DFT results

AgAlTe2 [I-42d], +3% uniaxial strain along [100] by DFT (LDA) => elastic strain energy 2.878 meV/atom, uniaxial stress (+ tensile, − compressive) 1.095 GPa
Pd3PtSiGe3 [Pm], +2% biaxial strain in the (001) plane by PET-MAD-S 1.6 (machine-learned potential) => elastic strain energy 6.951 meV/atom, half-trace of the in-plane stress tensor (compression negative) 3.377 GPa
TaLi5O5 [C2/m], +1.6% uniaxial strain along [100] by rSCAN => elastic strain energy 1.034 meV/atom, uniaxial stress (+ tensile, − compressive) 2.435 GPa
Bi2O3 [Fdd2], +2% biaxial strain in the (010) plane by PET-MAD-S 1.6 (machine-learned potential) => elastic strain energy 2.740 meV/atom, half-trace of the in-plane stress tensor (compression negative) 1.271 GPa
Ti4AlN3 [P63/mmc], +2% biaxial strain in the (0001) plane, other dimensions held by GFN1-xTB (tight binding) => elastic strain energy 11.46 meV/atom, half-trace of the in-plane stress tensor (compression negative) 8.443 GPa
γ-CuBr [F-43m], -1% uniaxial strain along [111] by DFT (PBEsol) => elastic strain energy 0.433 meV/atom
NbScY2O7 [Cm], +2.4% biaxial strain in the (010) plane, other dimensions held by PET-OMAD-S (machine-learned potential) => elastic strain energy 15.16 meV/atom, half-trace of the in-plane stress tensor (compression negative) 6.186 GPa
MnMg4O5 [R-3m], -0.8% uniaxial strain along [0001] by MACE-MPA-0 (machine-learned potential) => elastic strain energy 0.548 meV/atom, uniaxial stress (+ tensile, − compressive) -2.160 GPa
CsCl-type RuSi [Pm-3m], +1.5% biaxial strain in the (110) plane by PET-MAD-S 1.6 (machine-learned potential) => elastic strain energy 7.041 meV/atom, half-trace of the in-plane stress tensor (compression negative) 5.882 GPa
TlO4Cl [F-43m], +1.5% biaxial strain in the (001) plane by DFT (PBE) => elastic strain energy 0.223 meV/atom, half-trace of the in-plane stress tensor (compression negative) 0.265 GPa
β-tin-type InSb [I-4m2], +1% biaxial strain in the (001) plane, other dimensions held by PET-OMAD-S (machine-learned potential) => elastic strain energy 1.963 meV/atom, half-trace of the in-plane stress tensor (compression negative) 1.137 GPa
Ga5CuSe8 [P-42m], -3.6% uniaxial strain along [110] by PET-MAD-S 1.6 (machine-learned potential) => elastic strain energy 8.773 meV/atom, uniaxial stress (+ tensile, − compressive) -3.305 GPa
InAl3AsBi3 [Cm], +1.2% biaxial strain in the (001) plane by DFT (PBEsol) => elastic strain energy 1.941 meV/atom, half-trace of the in-plane stress tensor (compression negative) 0.816 GPa
Hf2SnSiO8 [P-1], +1% biaxial strain in the (010) plane, other dimensions held by DFT (PBEsol) (remark: doubtful) => elastic strain energy 3.103 meV/atom
Ga2Al3P2As3 [Imm2], -2% biaxial strain in the (100) plane by PET-OMAD-S+D3(BJ) (machine-learned potential) => elastic strain energy 8.042 meV/atom, half-trace of the in-plane stress tensor (compression negative) -3.072 GPa
Sn2TiZrS8, two-dimensional (2D) nanosheet, +1.5% biaxial strain in its plane by DFT (PBE) => elastic strain energy 3.616 meV/atom, average in-plane stress σ2D (+ tensile, − compressive) 1.157 N/m
GaInTe2 [I222], +1% biaxial strain in the (010) plane by r2SCAN+SOC => elastic strain energy 0.886 meV/atom, half-trace of the in-plane stress tensor (compression negative) 0.439 GPa
wurtzite CdTe, -2% biaxial strain in the (11-20) plane by bond-order (force field) => elastic strain energy 5.337 meV/atom, half-trace of the in-plane stress tensor (compression negative) -1.254 GPa
SnFeCu2Se4 [Fmm2], -0.8% biaxial strain in the (100) plane by MACE-MPA-0 (machine-learned potential) => elastic strain energy 0.817 meV/atom, half-trace of the in-plane stress tensor (compression negative) -0.697 GPa
Hf2ZrNb2N5 [Immm], +1.5% biaxial strain in the (001) plane by PET-OMAD-S (machine-learned potential) => elastic strain energy 6.860 meV/atom, half-trace of the in-plane stress tensor (compression negative) 6.483 GPa
rocksalt AlN, -1% biaxial strain in the (001) plane by MEAM (force field) => elastic strain energy 2.963 meV/atom, half-trace of the in-plane stress tensor (compression negative) -5.684 GPa
Sr4Fe4O11 [Cmmm], -3% uniaxial strain along [001] by MACE-MPA-0 (machine-learned potential) => elastic strain energy 8.317 meV/atom, uniaxial stress (+ tensile, − compressive) -6.952 GPa
rocksalt LiCl [Fm-3m], +2% biaxial strain in the (110) plane by PET-OMAD-S (machine-learned potential) => elastic strain energy 2.836 meV/atom, half-trace of the in-plane stress tensor (compression negative) 1.370 GPa
wurtzite SiGe [P63mc], +1.6% biaxial strain in the (10-10) plane by DFT (PBEsol) => elastic strain energy 6.288 meV/atom, half-trace of the in-plane stress tensor (compression negative) 2.880 GPa